Calculated properties

When GaN (P63mc) with Bi on 2.78% of the N sites (1.2×10²¹ cm⁻³) (periodic array of neutral dopants, at the undoped r2SCAN lattice, site symmetry 3m) is calculated with r2SCAN (remark: not checked against measurements), the mean Bi nearest-neighbour bond length is 2.391 angstrom, the smallest first-neighbour distance around bismuth is 2.385 angstrom, the length of the longest bond between bismuth and its nearest neighbours is 2.408 angstrom, the off-centre displacement of bismuth is 0.13 angstrom and the mean radius R_1 of the replaced atom's first coordination shell in the dopant-free host is 1.948 angstrom.